Relaxed structures from a DFT study of the gas-phase oxidative addition CuCp + SiH4 → CuH(SiH3)Cp

They can include metastable forms and fragments. Learned potentials proposed many of the starting structures.

A free molecule (5 C, 1 Cu, 9 H and 1 Si atoms, triplet), relaxed in ωB97X-D3(BJ):
16
pbc="F F F"
Cu -0.665 -0.418 0.581
C -1.3 1.407 -0.53
H -2.177 1.906 -0.119
C 0.053 1.551 -0.051
H 0.378 2.208 0.756
C 0.92 0.762 -0.908
H 2 0.67 -0.799
C 0.119 0.112 -1.829
H 0.451 -0.599 -2.587
C -1.27 0.496 -1.586
H -2.132 0.145 -2.157
H -1.401 -0.338 1.973
Si 0.973 -1.759 1.606
H 1.661 -0.92 2.628
H 0.346 -2.913 2.312
H 2.044 -2.31 0.712
